First-principles data

## Ta(HBr)(NH)Br3* → Ta(NH)Br3* + HBr* on the N-terminated ε-TaN(10-11) surface
RPBE//rev-vdW-DF2 results
remark: the top lies below the separated reactants or products
transition-state energy relative to the adsorbed reactant: -0.28 eV

## gaseous InH2(NHtBu), name: (tert-butylamido)dihydridoindium
binary-encounter-Bethe (BEB) theory on Hartree-Fock orbitals with an ωB97M-V threshold results
remark: not checked against measurements
electron-impact ionization rate constant (Maxwellian EEDF, Te = 2 eV): 5.2e-16 m³/s
electron-impact ionization rate constant (Maxwellian EEDF, Te = 3 eV): 3.8e-15 m³/s
electron-impact ionization rate constant (Maxwellian EEDF, Te = 5 eV): 2.3e-14 m³/s
electron-impact ionization rate constant (Maxwellian EEDF, Te = 10 eV): 1.2e-13 m³/s

## zinc-blende SiGe, substitutional vanadium impurity at the silicon site, an ordered alloy, in its lowest form at each charge
HSE06 results
remark: not checked against measurements
ΔEf (q = -1, EF = E_VBM) at a hydrostatic volume change ΔV/V0 = -1.5%: 58 meV
ΔEf (q = -1, EF = E_VBM) at a hydrostatic volume change ΔV/V0 = +1.5%: -59 meV
formation enthalpy change of the defect in charge state -1 with -2% equibiaxial strain in the (001) plane, Fermi energy at the valence-band edge: -25 meV
formation enthalpy change of the defect in charge state -1 with +2% equibiaxial strain in the (001) plane, Fermi energy at the valence-band edge: -294 meV
change in defect formation energy at -1% strain under uniaxial stress along [110], charge state -1, Fermi level at the VBM: -51 meV
change in defect formation energy at +1% strain under uniaxial stress along [110], charge state -1, Fermi level at the VBM: -69 meV

## Ni solute at the Σ5(210)[001] STGB in bcc Mo, one solute atom per 0.89 nm²
PBEsol results
remark: only its sign in r2SCAN was checked against measurements
free-surface minus interface segregation energy per solute atom (Rice-Wang, negative = embrittling), with the most stable site on either fracture surface: -0.30 eV

## gaseous CoFCl, name: chlorofluorocobalt
ωB97X-D3(BJ) results
harmonic wave number ν̃ of vibration 1 of 4 in order of increasing energy: 118 1/cm
harmonic wave number ν̃ of vibration 2 of 4 in order of increasing energy: 122 1/cm
harmonic wave number ν̃ of vibration 3 of 4 in order of increasing energy: 411 1/cm
harmonic wave number ν̃ of vibration 4 of 4 in order of increasing energy: 691 1/cm

## silicon-I, arsenic–carbon defect pair (As(Si)–C(i)), net spin 1 μB at charge 0 and 0 μB at charge -1
r2SCAN results
remark: it has rearranged away from the named sites; this method missed its lab check
acceptor ionization energy (0/-1): 0.57 eV
(0/-1) acceptor level below the conduction band: 0.20 eV

## In-Ga-Zn oxide (amorphous, 1:4:1 metal atomic ratio), In atom (with a share of the trapped electrons; neighbours O at 2.03, 2.21, 2.52 and 2.55 Å; nearest metal Ga at 2.59 Å; 2.82 Å from the defect) at an O vacancy holding one H (charge -1; as H on metal; the missing O was bonded to 3 Ga; nearest metals Ga at 1.8 Å, Ga at 2.0 Å, Ga at 2.3 Å, In at 2.8 Å and Ga at 2.9 Å)
r2SCAN results
remark: not checked against measurements; a learned potential made the glass; metals trap two of the electrons, and in HSE06 such forms are almost never as stable as charge +1; includes a lasting rearrangement of the glass; without the cell's charged background, about 0.2 eV higher per unit of positive charge; with the core hole its sign may differ
In 1s binding energy shift in the initial-state approximation, relative to the In mean in the pristine film: 0.62 eV
In 1s binding energy shift without final-state effects, relative to the same atom in the absence of the defect: 0.40 eV

## aqueous cleavage of the Si-O bond of Si(OSiH3)2(OH)-OSiH3 (a cluster model of SiO2) by water (helped by acetic acid), 3 further explicit waters, etchant at 1 mol/L, associative path
PBE0-D3(BJ)/SMD//B3LYP-D4 results
remark: this method missed its lab check
Gibbs free energy of activation ΔG‡ at 25 °C for the greatest climb from the reactants or any previously reached minimum: 80.3 kJ/mol
log10 of the per-bond transition state theory rate in s⁻¹ at 25 °C in 1 M etchant: -1.3

## gas-phase dissociative electron attachment e⁻ + Al(NMe2) → Al⁻ + NMe2
ωB97M-V//ωB97X-D3(BJ) results
remark: not checked against measurements
0 K thermochemical limit for the reaction: 3.48 eV

## amorphous HfO2 with 6.7 OH per nm², reaction [C4H10O3P]H* + Hf(NEtMe)4 → [C4H10O3P]Hf(NEtMe)3* + HNEtMe (Hf(NEtMe)4 = tetrakis(ethylmethylamido)hafnium) at a full inhibitor layer of butylphosphonic acid (bound by BuPO3H2 + OH* → PC4H10O3* + H2O; 3.3 per nm²), 1.19 nm² cell, gas at 10 Pa
transition-state theory on HSE06-D3(BJ)//r2SCAN+rVV10 results
remark: not checked against measurements; from a constrained structure, not a true saddle; one patch of a glass that a learned potential made; with estimated vibrations
Arrhenius activation energy for reaction from the adsorbed state (250 °C): 0.51 eV
log10 of the first-order rate constant for reaction of the adsorbed species, in s⁻¹, at 250 °C: 4.5
decadic logarithm of the reverse reaction rate constant, k in s⁻¹, at 250 °C: 2.7
base-10 logarithm of the reactive sticking coefficient, 250 °C: -9.1

## cyclo[C(CC)CCC(CH3)(O)CHCH](ads) on Ru(10-11)
optB88-vdW//rev-vdW-DF2 results
remark: the same calculation in rev-vdW-DF2 missed its lab check
ΔE_form with CH4, H2O and H2 gases as the energy reference: 9.33 eV

## amorphous WO3 with 4.1 OH/nm² (model of the native oxide on W), bis(2,4-dimethylpentadienyl)ruthenium adsorbed, 1.46 nm² cell
r2SCAN+rVV10 results
remark: one patch of a glass that a learned potential made
d_min(Ru_molecule–H_surface): 2.43 Å
net Bader charge on the adsorbed molecule: 0.14 e

## wurtzite AlN (space group P63mc), Ge on Al's site, charge 0, spin 1/2, about Cs symmetry, nucleus: N with 3 Al at 1.86 to 1.89 Å and 1 Ge at 2.00 Å, 2.0 Å from the atom with the most spin
HSE06 results
remark: this charge is never the stable one
smallest-magnitude principal value of the ¹⁴N hyperfine tensor: 68.3 MHz
¹⁴N A-tensor eigenvalue of intermediate magnitude: 68.6 MHz
largest-magnitude principal value of the ¹⁴N hyperfine tensor: 85.1 MHz
core-polarization correction to the ¹⁴N Fermi-contact hyperfine coupling: -4.27 MHz

## an O vacancy near the interface of HfO2/SiO2 on Si(001), 1.1 Å into the amorphous HfO2 from interface 2, the first interface of SiO2 with HfO2, total charge 0, reaction: the O vacancy + H2 → 2 H on its cations
HISS results
remark: one path at one site in one model; the start was held apart, and is no minimum; the H2 is bound to the site; not checked against measurements
total-energy change from initial to final state: -2.62 eV

## scandium trialuminide (space group Pm-3m, cubic), freestanding 1.16-nm-diameter nanowire oriented along the [110] direction, 36 atoms per repeat, as Al27Sc9
PBEsol on rescaled r2SCAN geometries results
DOS at EF: 0.743 states/(eV atom)

## hydrogenated amorphous silicon carbonitride (SiCN:H) with 21% H (modelled as Si46N32C26H28), reaction Si-C + H2O → Si-OH + H-C of one molecule with one Si-C bond, at one 1.92 Å bond picked for a low transition state, with the attacked Si bonded to 2 N and 2 C, and the leaving C to 1 H and 3 Si at angles of 84°, 111° and 113° to the bond, at the transition state
r2SCAN+rVV10 results
remark: the glass is a bond-switching model; other bonds change too; the highest of 2 saddles; a higher saddle may lie on the way
distance of the departing carbon atom from the attacked silicon atom: 2.59 Å
interatomic distance from the attacked Si center to the O of the reacting molecule: 1.68 Å
distance between the attacking molecule's oxygen and the transferring hydrogen: 1.02 Å
separation between the departing carbon and the hydrogen being transferred: 2.72 Å